First-principles data

Q: What does r2SCAN meta-GGA give for a Ga atom (neighbours O at 1.82, 1.84, 1.85 and 1.92 Å; nearest metal In at 3.03 Å; 2.58 Å from the defect) at interstitial H (charge 0; as H on metal; nearest metals Zn at 1.8 Å, Ga at 2.5 Å, Ga at 2.6 Å, Ga at 2.8 Å and Zn at 2.9 Å) in amorphous InGaZnO₄ (a-InGaZnO₄) (remark: a learned potential made the glass; the structure isn't a minimum in HSE06; this method's Ga and In couplings were 30 to 70% too small in two measured radicals; the isotropic part lacks core polarization; this form is never the stable one in HSE06)?
A: The isotropic hyperfine coupling a_iso of gallium-69 is -34.7 MHz, the ⁶⁹Ga principal hyperfine coupling (smallest in magnitude) is -33.7 MHz, the intermediate-magnitude principal value of the ⁶⁹Ga hyperfine tensor is -34.2 MHz and the ⁶⁹Ga HFC tensor principal value of greatest magnitude is -36.1 MHz.

Task: estimate the r2SCAN meta-GGA result for a Ga atom (neighbours O at 1.83, 1.83, 1.84 and 1.88 Å; nearest metal Zn at 2.95 Å; 4.49 Å from the defect) at an O vacancy (charge +1; the missing O was bonded to 2 Ga and 1 Zn; nearest metals Zn at 1.5 Å, Ga at 1.8 Å, Ga at 3.0 Å, Ga at 3.1 Å and Ga at 3.3 Å) in amorphous Ga-Zn oxide (Ga:Zn = 1:1) (remark: not checked against measurements; a learned potential made the glass; this method's Ga and In couplings were 30 to 70% too small in two measured radicals; the isotropic part lacks core polarization; this form is never the stable one in HSE06).
Answer: isotropic hyperfine coupling a_iso of gallium-69 57.0 MHz, ⁶⁹Ga principal hyperfine coupling (smallest in magnitude) 52.8 MHz, intermediate-magnitude principal value of the ⁶⁹Ga hyperfine tensor 54.0 MHz and ⁶⁹Ga HFC tensor principal value of greatest magnitude 64.3 MHz

Task: estimate the HSE06 on r²SCAN geometries result for a Ga atom (neighbours O at 1.87, 1.88, 1.89 and 1.89 Å; nearest metal Ga at 2.92 Å; 1.98 Å from the defect) at an O vacancy (charge +1; the missing O was bonded to 2 Ga and 1 Zn; nearest metals Ga at 1.9 Å, Ga at 2.0 Å, Zn at 2.5 Å, Ga at 3.0 Å and Ga at 3.2 Å) in amorphous Ga-Zn oxide (Ga:Zn = 5:1) (remark: not checked against measurements; a learned potential made the glass; this method's Ga and In couplings were 30 to 70% too small in two measured radicals; the isotropic part lacks core polarization; this form is never the stable one in HSE06).
Answer: isotropic hyperfine coupling a_iso of gallium-69 381 MHz, ⁶⁹Ga principal hyperfine coupling (smallest in magnitude) 359 MHz, intermediate-magnitude principal value of the ⁶⁹Ga hyperfine tensor 361 MHz and ⁶⁹Ga HFC tensor principal value of greatest magnitude 424 MHz

Task: estimate the LAK on r²SCAN geometries result for a Ga atom (neighbours O at 1.81, 1.85, 1.90 and 2.00 Å; nearest metal Ga at 2.98 Å; 2.03 Å from the defect) at an O vacancy (charge +1; the missing O was bonded to 1 In and 2 Ga; nearest metals Ga at 1.8 Å, Ga at 2.0 Å, In at 2.1 Å, Ga at 3.6 Å and Ga at 3.6 Å) in amorphous ternary oxide containing indium and gallium in a mole ratio of 1 to 5 (remark: not checked against measurements; a learned potential made the glass; the isotropic part lacks core polarization; this form is never the stable one in HSE06).
Answer: isotropic hyperfine coupling a_iso of gallium-69 36.7 MHz, ⁶⁹Ga principal hyperfine coupling (smallest in magnitude) 29.2 MHz, intermediate-magnitude principal value of the ⁶⁹Ga hyperfine tensor 30.0 MHz and ⁶⁹Ga HFC tensor principal value of greatest magnitude 50.8 MHz

Task: estimate the r2SCAN meta-GGA result for a Ga atom (neighbours O at 1.78, 1.84 and 1.88 Å; nearest metal In at 3.11 Å; 1.77 Å from the defect) at an O vacancy (charge +1; the missing O was bonded to 2 Ga and 1 Zn; nearest metals Ga at 1.8 Å, Ga at 1.8 Å, Zn at 2.1 Å, Ga at 2.9 Å and Zn at 3.5 Å) in amorphous indium gallium zinc oxide with an atomic ratio of In:Ga:Zn = 1:3:2 (remark: not checked against measurements; a learned potential made the glass; this method's Ga and In couplings were 30 to 70% too small in two measured radicals; the isotropic part lacks core polarization; this form is never the stable one in HSE06).
Answer: isotropic hyperfine coupling a_iso of gallium-69 475 MHz, ⁶⁹Ga principal hyperfine coupling (smallest in magnitude) 433 MHz, intermediate-magnitude principal value of the ⁶⁹Ga hyperfine tensor 437 MHz and ⁶⁹Ga HFC tensor principal value of greatest magnitude 556 MHz

Task: estimate the LAK on r²SCAN geometries result for a Ga atom (neighbours O at 1.84, 1.86, 1.94 and 2.13 Å; nearest metal Zn at 2.52 Å; 2.67 Å from the defect) at an O vacancy holding one H (charge 0; as H on metal; the missing O was bonded to 3 Ga; nearest metals Ga at 1.5 Å, Ga at 2.0 Å, Ga at 2.7 Å, Zn at 2.8 Å and Zn at 3.4 Å) in amorphous ternary oxide containing gallium and zinc in a mole ratio of 2 to 1 (remark: not checked against measurements; a learned potential made the glass; the isotropic part lacks core polarization; this form is never the stable one in HSE06).
Answer: isotropic hyperfine coupling a_iso of gallium-69 1054 MHz, ⁶⁹Ga principal hyperfine coupling (smallest in magnitude) 1004 MHz, intermediate-magnitude principal value of the ⁶⁹Ga hyperfine tensor 1006 MHz and ⁶⁹Ga HFC tensor principal value of greatest magnitude 1151 MHz

Q: What does r2SCAN meta-GGA give for a Ga atom (neighbours O at 1.80, 1.85 and 1.85 Å; nearest metal In at 3.02 Å; 1.98 Å from the defect) at an O vacancy (charge +1; the missing O was bonded to 3 In and 1 Ga; nearest metals In at 1.9 Å, Ga at 2.0 Å, In at 2.7 Å, In at 2.7 Å and In at 3.6 Å) in amorphous indium gallium zinc oxide with an atomic ratio of In:Ga:Zn = 3:1:1 (remark: not checked against measurements; a learned potential made the glass; this method's Ga and In couplings were 30 to 70% too small in two measured radicals; the isotropic part lacks core polarization; this form is never the stable one in HSE06)?
A: The isotropic hyperfine coupling a_iso of gallium-69 is 445 MHz, the ⁶⁹Ga principal hyperfine coupling (smallest in magnitude) is 408 MHz, the intermediate-magnitude principal value of the ⁶⁹Ga hyperfine tensor is 413 MHz and the ⁶⁹Ga HFC tensor principal value of greatest magnitude is 514 MHz.

Task: estimate the HSE06 on r²SCAN geometries result for a Ga atom (neighbours O at 1.82, 1.83, 1.91 and 2.21 Å; nearest metal Zn at 3.02 Å; 1.85 Å from the defect) at an O vacancy (charge +1; the missing O was bonded to 1 Ga and 2 Zn; nearest metals Zn at 1.8 Å, Ga at 1.8 Å, Ga at 2.8 Å, Zn at 2.9 Å and Zn at 3.4 Å) in amorphous In-Ga-Zn oxide (In:Ga:Zn = 1:3:6) (remark: not checked against measurements; a learned potential made the glass; it may ionize in a larger cell; this method's Ga and In couplings were 30 to 70% too small in two measured radicals; the isotropic part lacks core polarization; this form is never the stable one in HSE06).
Answer: isotropic hyperfine coupling a_iso of gallium-69 860 MHz, ⁶⁹Ga principal hyperfine coupling (smallest in magnitude) 822 MHz, intermediate-magnitude principal value of the ⁶⁹Ga hyperfine tensor 823 MHz and ⁶⁹Ga HFC tensor principal value of greatest magnitude 935 MHz